With transition-state theory on r2SCAN+rVV10, we obtain for one H2O molecule in hydrogenated amorphous carbon (a-C:H, 36 at.% H, C96H54 cell) (bottleneck of one simulation cell, 21-membered C ring, centred 1.31 Å from the closest atom of the pristine glass, closest contact H···C 1.73 Å) (remark: not checked against measurements; the glass is a bond-switching model; may hold only below about 10^3 Pa; for the intact gas, which may also react with the glass; uncertain by an order of magnitude or more; a real film may be far more permeable) a log10 of that cell's dilute-gas permeability in mol/(m s Pa) at 25 °C of -30.6.
With r2SCAN+rVV10, we obtain for the reaction Si-C + NH3 → Si-NH2 + H-C of one molecule with one Si-C bond in amorphous SiOCN with 11 at.% H (Si40O40N18C10H14 model) (at one 1.89 Å bond picked for a low transition state, with the attacked Si bonded to 2 O, 1 N and 1 C, and the leaving C to 2 H and 2 Si at angles of 101°, 111° and 118° to the bond) (remark: barely checked against measurements; the glass is a bond-switching model; probably about 0.2 eV too low, to judge by coupled cluster on molecules) a ΔE‡ (relative to the separated gas molecule and glass) of 1.06 eV and a barrier to reaction from the molecule's energetically most favourable state beside the bond of 1.25 eV.
Calculations on an O atom (bonded to 1 Ga and 2 Zn at 1.86 to 2.02 Å) in amorphous phase of In-Ga-Zn-O with 2:2:1 cation stoichiometry (no defects, quench #8) with r2SCAN with semicore states (remark: such values missed their lab check; a learned potential made the glass) yield a ¹⁷O QCC (C_Q) of -2.62 MHz.
With PBE0-D3(BJ) on r2SCAN+rVV10 geometries, we obtain for the reaction Sr-O + H2O → Sr-OH + H-O of one molecule with one Sr-O bond in a-SrTiO3 (at a representative 2.65 Å Sr–O bond, with the attacked Sr coordinated by 7 O, and the leaving O by 1 Ti and 3 Sr at 101°, 116° and 125° to that bond) (remark: a learned potential made the glass) a theoretical band gap Eg at Γ of the pristine host (no molecule present) of 5.25 eV, a theoretical supercell band gap at Γ with the unreacted molecule nearby of 5.21 eV and a theoretical HOMO–LUMO gap of the product cell at Γ of 5.19 eV.
Calculations on CHNH* dissociation to CH* + NH* on β-Mo2N(001) (Mo/N termination) with r2SCAN+rVV10//rev-vdW-DF2 (remark: not checked against measurements) yield a ΔE_rxn (species adsorbed separately) of -0.82 eV.
With rev-vdW-DF2, we obtain for the reaction CuCl* + Al* → AlCl* + Cu* on Cu(111) (remark: this method missed its lab check; the saddle is only one stage's, and another may be higher; a lower minimum lies just before the saddle; DFT didn't follow the whole path; the top lies below the separated reactants or products) an activation energy relative to the separately adsorbed reactants of -0.21 eV.
Calculations on an O atom (bonded to 1 In, 1 Ga and 1 Zn; 2.96 Å from the defect) at an O vacancy (charge +2; the missing O was bonded to 1 In and 2 Ga; nearest metals In at 2.2 Å, Ga at 3.0 Å, Ga at 3.0 Å, Zn at 3.1 Å and Ga at 3.4 Å) in amorphous phase of In-Ga-Zn-O with 1:1:2 cation stoichiometry with HSE06 on r2SCAN geometries (remark: such values missed their lab check; a learned potential made the glass) yield a ¹⁷O QCC (C_Q) of 5.07 MHz.
With PBEsol on r2SCAN geometries, we obtain for Ni migration by the vacancy mechanism in Ti5Si3 in P63/mcm (on Ti's site, paired with a vacancy of Ti) (remark: not checked against measurements; a lower electronic state may exist) a solute–vacancy binding energy (positive = attractive) of 0.09 eV.
Calculations on the reaction N-H* + HfCp(NMe2)3 → N-Hf(C5H5)(NMe2)2* + HNMe2 (HfCp(NMe2)3 = (cyclopentadienyl)tris(dimethylamido)hafnium) at a full inhibitor layer of CF3COOH (bound by CF3COOH + NH2* → C2O2F3* + NH3; 3.4 per nm²), less one molecule per cell, on amorphous Si3N4 film surface with NH2 and NH site densities of 4.3 and 4.3 nm⁻², respectively (1.16 nm² surface unit cell) with ωB97M-V//r2SCAN+rVV10 (remark: not checked against measurements; its edge-sharing tetrahedra may be unusually reactive; one patch of a glass that a learned potential made; the slab has a lower form) yield a ΔE, separated reactants → adsorbed products of 0.20 eV and a reaction energy between isolated reactants and isolated products of -0.18 eV.
Calculations on the reaction O-H* + Mo(PhEt)2 → O-Mo(PhEt)(PhEt·H)* (Mo(PhEt)2 = bis(ethylbenzene)molybdenum) at a full inhibitor layer of butylphosphonic acid (bound by BuPO3H2 + OH* → PC4H10O3* + H2O; 5.4 per nm²), less one molecule per cell, on amorphous Al2O3 with 7.2 OH/nm² (1.11 nm² surface unit cell) with r2SCAN+rVV10 (remark: not checked against measurements; from a constrained structure, not a true saddle; one patch of a glass that a learned potential made; the reference layer relaxed to a lower form; the slab has a lower form) yield an ETS − E(separated reactants) of 7.59 eV and a transition-state destabilization by the inhibitor (positive if raised), inhibited minus uninhibited surface at their respective best sites of 7.32 eV.
With CCSD(T)//ωB97X-D3(BJ), we obtain for electron-impact cracking of IrF3 gas to IrF2⁺ + F + 2e⁻ (remark: not checked against measurements) a thermochemical reaction threshold ΔE(0 K) of 13.60 eV.
Calculations on GaN in P63mc (wurtzite structure, in biaxial tension in (0001), equal strains in the plane, free along its normal) with r²SCAN yield an initial slope of the equibiaxial stress–strain curve of 447 GPa.